formula	symmetry	method	remark	result
PtSn (10-10) [P6₃/mmc] deposited on ZnCN₂ (110) [I-42d]	-	r2SCAN+rVV10	this method failed a lab check: work of separation	interface separation energy 0.613 J/m2
HfRh/a-SiO₂	-	r2SCAN	a learned potential made the glass	effective workfunction Φ_eff 4.06 eV; work function Φ of the detached electrode 3.64 eV; unrelaxed work of separation 2.13 J/m2
HfTe₃ (001) [P2₁/m] deposited on CaPdF₆ (01-12) [R-3]	-	r2SCAN+rVV10	-	minimum interfacial distance 2.74 Å; interface dipole barrier -1.68 eV
P42/mnm MgTa2O6(101) on P2/c ScTaO4(010)	-	r2SCAN+rVV10 with HSE06 band edges	-	valence band offset Ev(MgTa₂O₆) − Ev(ScTaO₄) 0.0499 eV; conduction band offset Ec(MgTa₂O₆) − Ec(ScTaO₄) -1.30 eV
Fm-3m Ca(111) on Pnma LaYO3(100), fit 2	-	r2SCAN+rVV10	this method failed a lab check: work of separation	interface separation energy 1.21 J/m2
Rb₂S₅ (001) [P2₁2₁2₁] deposited on CuInSe₂ (110) [I-42d]	-	r2SCAN+rVV10	-	interface separation energy 0.320 J/m2; minimum interfacial distance 2.63 Å; interface dipole barrier -1.09 eV
Fm-3m Ni(111) on Fm-3m Co(111)	-	r2SCAN+rVV10	-	interface separation energy 5.12 J/m2; minimum interfacial distance 2.45 Å; work function difference (Ni minus Co) -0.269 eV
stack with a mixed oxide of lithium (75%) and strontium (25%) between amorphous SiO₂ and amorphous HfO₂	-	r2SCAN	a learned potential made the glass	shift in threshold voltage -1.03 V; thickness added by the inserted layer 1.34 Å; formation energy per cation from the crystalline oxide -0.854 eV
wurtzite-type BeO (10−10)–Ir (111) interface	-	r2SCAN+rVV10	this method failed a lab check: a work of adhesion's change between two substrates	work of interfacial separation per unit area 0.670 J/m2; work of adhesion (capped at twice the metal surface energy) 0.670 J/m2; contact angle θ 140 deg
film of Sr₃Sn₂O₇ (100) [Cmcm] on SrTiO₃ (110) [Pm-3m], lattice match 2	-	r2SCAN+rVV10 with HSE06 band edges	-	valence band offset Ev(Sr₃Sn₂O₇) − Ev(SrTiO₃) -0.815 eV; conduction band offset Ec(Sr₃Sn₂O₇) − Ec(SrTiO₃) -0.0203 eV
Sn on amorphous SiO2	-	r2SCAN	a learned potential made the glass	effective workfunction Φ_eff 4.13 eV; work function Φ of the detached electrode 4.24 eV; unrelaxed work of separation 0.037 J/m2
film of RuSi (110) [P2₁3] on Si (110) [Fd-3m]	-	r2SCAN+rVV10 with HSE06 band edges	-	valence band offset Ev(RuSi) − Ev(Si) 0.332 eV; conduction band offset Ec(RuSi) − Ec(Si) -0.0877 eV
Dy₂O₂Te (101) [I4/mmm] contacted by V (110) [Im-3m]	-	r2SCAN+rVV10 with HSE06 band edges	this method failed a lab check: a barrier's change between two metals on one substrate; 4f levels left out	n-type barrier height -0.0859 eV; p-type barrier height 1.75 eV
film of LaAlO₃ (110) [Pm-3m] on CuInS₂ (110) [I-42d]	-	r2SCAN+rVV10 with HSE06 band edges	-	valence band offset Ev(LaAlO₃) − Ev(CuInS₂) -2.42 eV; conduction band offset Ec(LaAlO₃) − Ec(CuInS₂) 1.26 eV
β-Al₀.₇₅Ga₁.₂₅O₃/β-Al₀.₅Ga₁.₅O₃ on β-Ga₂O₃(010)	-	a dielectric-dependent hybrid + SOC	-	conduction band offset Ec(β-Al₀.₅Ga₁.₅O₃) − Ec(β-Al₀.₇₅Ga₁.₂₅O₃) -0.279 eV; calculated energy gap of β-Al₀.₇₅Ga₁.₂₅O₃ 5.78 eV; calculated energy gap of β-Al₀.₅Ga₁.₅O₃ 5.44 eV
I4/mmm Pt2Si(100) on Pna21 ZnSiN2(100)	-	r2SCAN+rVV10	-	minimum interfacial distance 1.77 Å; interface dipole barrier 0.212 eV
PbBrF (001) [P4/nmm] deposited on Ge (100) [Fd-3m], lattice match 4	-	r2SCAN+rVV10	-	interface separation energy 0.347 J/m2; minimum interfacial distance 2.69 Å; interface dipole barrier 0.201 eV
Ag₃Sn (100) [Pmmn] deposited on SrMg (111) [Pm-3m]	-	r2SCAN+rVV10	-	interface separation energy 1.61 J/m2; minimum interfacial distance 2.75 Å; work function difference (Ag₃Sn minus SrMg) 1.56 eV
cubic Ca₆In₂O	Fm-3m	r2SCAN	the magnetic order is undecided	magnetic moment per atom 0.20 μB per atom
film of Rb₂PtCl₆ (111) [Fm-3m] on Rb₂SnCl₆ (111) [Fm-3m]	-	r2SCAN+rVV10 with HSE06 band edges	-	valence band offset Ev(Rb₂PtCl₆) − Ev(Rb₂SnCl₆) 0.326 eV; conduction band offset Ec(Rb₂PtCl₆) − Ec(Rb₂SnCl₆) -0.434 eV
Pnma GeS(100) on P-6m2 GaSe(0001)	-	r2SCAN+rVV10	-	interface separation energy 0.281 J/m2; minimum interfacial distance 3.42 Å; interface dipole barrier 0.0748 eV
film of CsBr (100) [Pm-3m] on ZnTe (100) [F-43m], lattice match 2	-	r2SCAN+rVV10 with HSE06 band edges	-	valence band offset Ev(CsBr) − Ev(ZnTe) -2.35 eV; conduction band offset Ec(CsBr) − Ec(ZnTe) 1.19 eV
SrS (100) [Fm-3m] deposited on CdS (100) [F-43m], lattice match 2	-	r2SCAN+rVV10	-	interface separation energy 0.783 J/m2; minimum interfacial distance 2.61 Å; interface dipole barrier -1.32 eV
NiMnSb (100) [F-43m] deposited on Sr₃As₄ (110) [Fdd2]	-	r2SCAN+rVV10	this method failed a lab check: work of separation	interface separation energy 1.75 J/m2
YP (100) [Fm-3m] deposited on HoS (100) [Fm-3m]	-	r2SCAN+rVV10	-	interface separation energy 2.06 J/m2; minimum interfacial distance 2.76 Å; work function difference (YP minus HoS) 1.63 eV
Na (110) [Im-3m] deposited on Cr₂AlC (10-10) [P6₃/mmc], lattice match 3	-	r2SCAN+rVV10	-	interface separation energy 1.10 J/m2; minimum interfacial distance 2.57 Å; work function difference (Na minus Cr₂AlC) -1.44 eV
MoN (10-10) [P6₃mc] deposited on NdHg (110) [Pm-3m]	-	r2SCAN+rVV10	-	interface separation energy 3.12 J/m2; minimum interfacial distance 2.25 Å; work function difference (MoN minus NdHg) 1.35 eV
Cmce KO(010) on P21/c ZrO2(11-1)	-	r2SCAN+rVV10 with HSE06 band edges	-	valence band offset Ev(KO) − Ev(ZrO₂) 1.85 eV; conduction band offset Ec(KO) − Ec(ZrO₂) 0.890 eV
F-43m CuI(110) on F-43m InP(110)	-	r2SCAN+rVV10 with HSE06 band edges	-	valence band offset Ev(CuI) − Ev(InP) 0.124 eV; conduction band offset Ec(CuI) − Ec(InP) 1.30 eV
film of Sm₂O₂Te (101) [I4/mmm] on InGaN₂ (010) [Pmc2₁] [wurtzite (10-10)]	-	r2SCAN+rVV10 with HSE06 band edges	4f levels left out	valence band offset Ev(Sm₂O₂Te) − Ev(InGaN₂) 1.33 eV; conduction band offset Ec(Sm₂O₂Te) − Ec(InGaN₂) 1.76 eV
film of LaTaO₄ (100) [P2₁/c] on Si₃Ge (112) [P-4m2] [diamond structure (110)]	-	r2SCAN+rVV10 with HSE06 band edges	-	valence band offset Ev(LaTaO₄) − Ev(Si₃Ge) -4.32 eV; conduction band offset Ec(LaTaO₄) − Ec(Si₃Ge) -0.147 eV
Gd3Si5 on SiGe(001)	-	r2SCAN	-	interfacial energy σ 0.698 J/m2